Q: What does rev-vdW-DF2//r2SCAN+rVV10 give for the reaction Ga-O-H* + SiH(NMe2)3 → Ga-O-SiH(NMe2)2* + HNMe2 (next cycle's ligand exchange; following O-H* + GaMe3 → O-GaMe2* + CH4 and then O-GaMe2* + H2O → O-GaMe(OH)* + CH4 and then O-GaMe(OH)* + H2O → O-Ga(OH)2* + CH4; the grafted Ga is bonded to one O and one OH of the surface) on OH-terminated α-cristobalite SiO2(101) with 4.9 OH nm⁻² as single silanols (1.63 nm² surface cell) (remark: not checked against measurements; the by-product is still bonded; the starting surface has a lower form)?
A: The E(adsorbed products before desorption) − E(separated reactants) is -0.92 eV.

Q: What does r2SCAN+rVV10//rev-vdW-DF2 give for the reaction Hf(NH3)Cp2Cl2* → Hf(NH2)Cp2Cl2* + H* on Hf/N-terminated HfN(100) (remark: this method puts whole depositions too far uphill; an adsorbate's ring lies on the surface, and has nearly left its metal)?
A: The reaction energy relative to isolated adsorbed species, without coadsorbate interactions is -2.63 eV.

Q: What does RPBE//rev-vdW-DF2 give for the reaction Al(acac)I* → AlI* + acac* on Al/Cu-terminated θ-CuAl2(101) (acac: acetylacetonate) (remark: this method puts whole depositions too far uphill)?
A: The reaction energy relative to isolated adsorbed species, without coadsorbate interactions is 0.06 eV.

Task: estimate the RPBE//rev-vdW-DF2 result for Al(acac)(CH3)2 → Al(CH3)2 + acac, all adsorbed on Ru(10-11) (acac: acetylacetonate) (remark: this method puts whole depositions too far uphill).
Answer: reaction energy relative to isolated adsorbed species, without coadsorbate interactions 0.46 eV